scheelite-type PbWO4 (space group I41/a) by r²SCAN => high-frequency dielectric constant 4.57, lowest optical phonon frequency at Γ 59 1/cm, maximum zone-center phonon frequency with LO-TO splitting 918 1/cm, mean polar phonon frequency 76 1/cm [observed: electronic permittivity 4.3 (single crystal, in the basal plane, 293 K, infrared reflectivity oscillator fit)]
trigonal Sc2Hf3Ti7N12 (space group P-3m1) by r²SCAN => ΔEf -1.95 eV atom⁻¹
tetragonal BaZn2GeSi (space group I4mm) by PBEsol => square-wire resistivity ρ (w = 8 nm, T = 300 K) 58.8 micro-ohm cm
orthorhombic CsYCdSe3 (space group Cmcm) by r²SCAN => density ρ 4.92 g/cm³, formation energy with respect to competing phases -8 meV/atom, atomisation energy per atom 3.86 eV atom⁻¹ [observed: density 5.114 g/cm³ (orthorhombic, 153 K, calculated from X-ray cell)]